Simulation summary

Q: What does one-shot HSE06 on r2SCAN+rVV10 orbitals and geometries give for a free-standing (011) film of 5 cation layers cut from polar orthorhombic (Pmn21) HfO2 (indexed on a 3.4 × 5.1 × 3.8 Å cell, with 2 × (O replaced by NH) on each face per 43 Å² cell) (remark: not checked against measurements)?
A: The energy of the crystal that it was cut from relative to the bulk monoclinic (P21/c) phase is 136.2 meV per cation.